{"formula": "GeTe", "sg": "P63/mmc", "case": "(10-10) surface, 14.7 Å film", "xc": "PBEsol", "calculated VBM–CBM gap [eV]": 0.00, "observed": "bulk GeTe (R3m): optical gap 0.8 eV (crystalline, approximate absorption edge, probably Burstein-shifted above the true gap)"}